With r2SCAN on HSE06 geometries, we obtain for C on Si's site next to N on O's site in α-quartz SiO2 (space group P3221) (charge 0, spin 1/2, about C1 symmetry, nucleus: O with 2 Si at 1.62 Å, 2.71 Å from the atom with the most spin) (remark: in a test radical the isotropic part was over 25% off the all-electron value) a ¹⁷O isotropic hyperfine coupling constant of -2.19 MHz and an A_dip(¹⁷O) (A∥ = A_iso + 2A_dip) of -1.20 MHz.
With ωB97M-V//ωB97X-D3(BJ), we obtain for the gas-phase dissociation SiMe2(NH2)2 → SiMe(NH2)2 + CH3 (remark: not checked against measurements) a bond dissociation energy at 0 K of 4.04 eV.
With r2SCAN+rVV10, we obtain for tetragonal (P42/nmc) ZrO2 with Mg on 9.38% of the cation sites and compensating vacancies on 4.69% of the O sites (stress-free, one quasi-random Zr29Mg3O61 cell) (remark: not checked against measurements) a one third of the trace of the optical dielectric tensor of 4.90.
With B2GP-PLYP-D3(BJ)//ωB97X-D3(BJ), we obtain for the gas-phase dissociative electron attachment e⁻ + GaPhCl2 → GaPhCl⁻ + Cl (remark: not checked against measurements) a thermochemical onset at 0 K of 2.26 eV.